According to DFT-r2SCAN, cubic Mg3Ni2In (Fd-3m) has a Ni–In nearest-neighbor distance of 2.57 Å and a Mg–Ni nearest-neighbor distance of 2.76 Å. At the r²SCAN+U level, Ba3Fe2TiO8 (Ama2) shows a Fe–O nearest-neighbor distance of 1.86 Å, a Ti–O nearest-neighbor distance of 1.95 Å and a Ba–O nearest-neighbor distance of 2.63 Å. According to DFT-r2SCAN, AlB2-type MnB2 has a minimum B–B interatomic distance of 1.73 Å and a Mn–B nearest-neighbor distance of 2.30 Å. At the DFT-r2SCAN level, tetragonal Sc2ZrGaC (P4/mmm) shows a Sc–C nearest-neighbor distance of 2.22 Å, a Zr–C nearest-neighbor distance of 2.26 Å and a Zr–Ga nearest-neighbor distance of 3.14 Å. According to DFT-r2SCAN, tetragonal Ta2Ga5 (P4/mbm) has a Ta–Ga nearest-neighbor distance of 2.74 Å and a minimum Ga–Ga interatomic distance of 2.75 Å. According to DFT-r2SCAN, rhombohedral ordered ZrGa0.5Al1.5 (R-3m) has a Ga–Al nearest-neighbor distance of 2.63 Å and a Zr–Al nearest-neighbor distance of 3.09 Å. At the r²SCAN+rVV10 level, monoclinic Rb3CeSc2Se6 (C2/m) shows a Sc–Se nearest-neighbor distance of 2.76 Å, a Ce–Se nearest-neighbor distance of 2.95 Å and a Rb–Se nearest-neighbor distance of 3.30 Å. According to DFT-r2SCAN, orthorhombic Ru3Rh13 (Amm2) has a minimum Ru–Ru interatomic distance of 2.64 Å, a minimum Rh–Rh interatomic distance of 2.66 Å and a Ru–Rh nearest-neighbor distance of 2.66 Å. According to DFT-r2SCAN, BaMgCr2O8 (P-3m1) has a Cr–O nearest-neighbor distance of 1.63 Å, a Mg–O nearest-neighbor distance of 2.05 Å and a Ba–O nearest-neighbor distance of 2.80 Å. At the DFT-r2SCAN level, tetragonal YbAgMo2O8 (I-4) shows a Mo–O nearest-neighbor distance of 1.78 Å, an Yb–O nearest-neighbor distance of 2.36 Å and an Ag–O nearest-neighbor distance of 2.47 Å. According to DFT-r2SCAN, Zr2TaMo (P4mm) has a Ta–Mo nearest-neighbor distance of 2.73 Å, a Zr–Mo nearest-neighbor distance of 2.90 Å and a Zr–Ta nearest-neighbor distance of 3.04 Å. According to DFT-r2SCAN, tetragonal CrPt9Zn2 (P4/mmm) has a Cr–Pt nearest-neighbor distance of 2.73 Å, a minimum Pt–Pt interatomic distance of 2.73 Å and a Pt–Zn nearest-neighbor distance of 2.73 Å. At the DFT-r2SCAN level, tetragonal VFe6Al (P4/mmm) shows a minimum Fe–Fe interatomic distance of 2.49 Å, a V–Fe nearest-neighbor distance of 2.49 Å and a Fe–Al nearest-neighbor distance of 2.52 Å. At the r²SCAN+rVV10 level, monoclinic C5H4BrClCuN (P21/c) shows a H–C nearest-neighbor distance of 1.08 Å, a N–C nearest-neighbor distance of 1.34 Å, a minimum C–C interatomic distance of 1.38 Å, a C–Cl nearest-neighbor distance of 1.73 Å, a N–Cu nearest-neighbor distance of 1.99 Å and a Cu–Br nearest-neighbor distance of 2.46 Å. According to DFT-r2SCAN, monoclinic Rb5KF6 (C2/m) has a K–F nearest-neighbor distance of 2.72 Å and a Rb–F nearest-neighbor distance of 2.78 Å. At the DFT-r2SCAN level, triclinic ordered Ba0.4Sr0.6Nb2O6 (P1) shows a Nb–O nearest-neighbor distance of 1.82 Å, a Sr–O nearest-neighbor distance of 2.58 Å and a Ba–O nearest-neighbor distance of 2.71 Å. At the DFT-r2SCAN level, tetragonal ordered BaZn2Ge1.5Si0.5 (P-4m2) shows a Zn–Ge nearest-neighbor distance of 2.59 Å, a Zn–Si nearest-neighbor distance of 2.61 Å and a Ba–Ge nearest-neighbor distance of 3.40 Å. At the DFT-r2SCAN level, monoclinic KBaB5O9 (P21/c) shows a B–O nearest-neighbor distance of 1.33 Å, a K–O nearest-neighbor distance of 2.66 Å and a Ba–O nearest-neighbor distance of 2.67 Å. At the r²SCAN+rVV10 level, CsLiZrCl6 (P-31c) shows a Zr–Cl nearest-neighbor distance of 2.48 Å, a Li–Cl nearest-neighbor distance of 2.55 Å and a Cs–Cl nearest-neighbor distance of 3.42 Å. At the DFT-r2SCAN level, orthorhombic MoNi4Ru (Cmcm) shows a minimum Ni–Ni interatomic distance of 2.33 Å and a Mo–Ru nearest-neighbor distance of 2.49 Å. At the DFT-r2SCAN level, trigonal CsRb3Na8 (P3m1) shows a minimum Na–Na interatomic distance of 3.81 Å, a Rb–Na nearest-neighbor distance of 4.51 Å and a Cs–Na nearest-neighbor distance of 4.52 Å. According to r²SCAN+U, triclinic MnCmGeO5 (P-1) has a Ge–O nearest-neighbor distance of 1.74 Å, a Mn–O nearest-neighbor distance of 1.87 Å and a Cm–O nearest-neighbor distance of 2.30 Å. At the r²SCAN+rVV10 level, monoclinic K2MgP2S6 (P21/c) shows a P–S nearest-neighbor distance of 2.02 Å, a Mg–S nearest-neighbor distance of 2.61 Å and a K–S nearest-neighbor distance of 3.18 Å. At the r²SCAN+rVV10 level, monoclinic CuAmBr6 (C2/m) shows a Cu–Br nearest-neighbor distance of 2.46 Å and an Am–Br nearest-neighbor distance of 2.71 Å. At the DFT-r2SCAN level, orthorhombic Sc3Ir4P4 (Immm) shows an Ir–P nearest-neighbor distance of 2.28 Å and a Sc–P nearest-neighbor distance of 2.78 Å. At the r²SCAN+rVV10 level, monoclinic ordered Cs3AuBr1.5Cl0.5 (C2/m) shows a Cs–Cl nearest-neighbor distance of 3.50 Å, a Cs–Au nearest-neighbor distance of 3.57 Å and a Cs–Br nearest-neighbor distance of 3.58 Å. According to DFT-r2SCAN, trigonal HfCo3Al2 (P-3m1) has a Co–Al nearest-neighbor distance of 2.44 Å and a Hf–Co nearest-neighbor distance of 2.57 Å. According to DFT-r2SCAN, Na2UMo2O10 (P212121) has a Mo–O nearest-neighbor distance of 1.73 Å, a U–O nearest-neighbor distance of 1.80 Å and a Na–O nearest-neighbor distance of 2.31 Å. At the DFT-r2SCAN level, orthorhombic Pd2InSn (Imma) shows a Pd–Sn nearest-neighbor distance of 2.69 Å and a Pd–In nearest-neighbor distance of 2.73 Å. According to DFT-r2SCAN, monoclinic V5W2Mo4 (C2/m) has a V–Mo nearest-neighbor distance of 2.61 Å and a V–W nearest-neighbor distance of 2.64 Å. At the DFT-r2SCAN level, CaPdF6 (R-3m) shows a Pd–F nearest-neighbor distance of 1.91 Å and a Ca–F nearest-neighbor distance of 2.61 Å. At the DFT-r2SCAN level, cubic Ra2CdReO6 (Fm-3m) shows a Re–O nearest-neighbor distance of 1.92 Å, a Cd–O nearest-neighbor distance of 2.29 Å and a Ra–O nearest-neighbor distance of 2.99 Å.